DFT results

- SiO2(101) (α-cristobalite, 4.9 single silanols/nm²), reaction O-WF5* + HCOOH → O-WF4(O2CH)* + HF (co-reactant's ligand exchange; following O-H* + WF6 → O-WF5* + HF; the grafted W is bonded to one O of the surface), lateral cell size 1.63 nm²: transition-state theory on HSE06-D3(BJ)//r²SCAN+rVV10 with a ωB97M-V cluster correction (remark: r2SCAN+rVV10 missed its lab check on barriers; a higher saddle may lie on the way; the products lie above the transition state) log10(k/s⁻¹) from the adsorbed state at 300 °C 2.2, log10(k/s⁻¹) from the adsorbed state at 400 °C 3.6
- HfO2 [Pca21], Ta on Hf's site next to Y on Hf's site, charge -1, spin 1/2, about C1 symmetry, nucleus: Y with 7 O at 2.19 to 2.35 Å, part of the defect, 3.7 Å from the atom with the most spin: r²SCAN on HSE06 geometries (remark: hardly checked against measurements for such a metal; the electron may be partly the host's own; the isotropic part lacks core polarization) ⁸⁹Y Fermi contact coupling a_iso -0.11 MHz, A_dip(⁸⁹Y) (A∥ = A_iso + 2A_dip) -0.09 MHz
- beta-Ga2O3, nearest-neighbor Vac_O–Ti_Ga pair, mean bond lengths 2.00 Å to the 6 O neighbours of the Ga site and 2.01 Å to the 4 Ga neighbours of the O site, net magnetization 0 μB at charge +3 and 1 μB at charge +2: DD-r²SCAN (remark: one charge is never the lowest (negative U); the pair isn't bound at some charges; from an extrapolated curve; such barriers missed their lab check, and real ones can be far lower) ΔEb for electron capture, q = +3 (classical, from potential energy curves along the configuration coordinate) 0.22 eV
- Si(100)-(2×1), with one Cl on each dimer atom, etch step Cl(g) → Cl (on its neighbour Si), with none of the surface's bonds parted (the first reaction of Cl• near the Si-Si back bond of (*O)(*Si)(*SiCl)SiCl; O inserted in one of its back bonds), 1.18 nm² cell: r²SCAN+rVV10 (remark: its electronic state is in doubt; the etchant has already bound at the start; the saddle may be that of another motion) Si-Cl separation at the saddle point (bond formed in the reaction) 2.51 Å, ν_imag of the transition state (lower bound) 145 cm⁻¹